When hafnium replacing indium complexed with magnesium replacing indium in bixbyite indium oxide (charge +1, spin 1/2, on the In site with 6 O at a mean 2.18 Å and the In site with 6 O at a mean 2.19 Å, about C1 symmetry, nucleus: In with 5 O at 2.09 to 2.19 Å, 2.58 Å from the atom with the most spin) is calculated with r2SCAN on HSE06 geometries, the quadrupole coupling eQVzz/h of ¹¹⁵In is 135 MHz and the net spin on the atom (in its Voronoi cell) is -0.005 electrons.